Computed values

compound & case & method & remark & isotropic component of the chromium-53 hyperfine tensor [MHz] & ⁵³Cr dipolar hyperfine coupling A_dip (A∥ = A_iso + 2A_dip) [MHz] \\
\hline
sinoite (Si2N2O) & Cr incorporated on the Si sublattice, charge -2, spin 2, about C1 symmetry, nucleus: Cr with 1 O at 1.90 Å and 3 N at 1.97 to 2.10 Å, part of the defect and with the most spin & DD-PBE0 on HSE06 geometries & transition-metal guests' couplings missed their lab check; the orbital term is left out, and may be large & 25.8 & -4.98 \\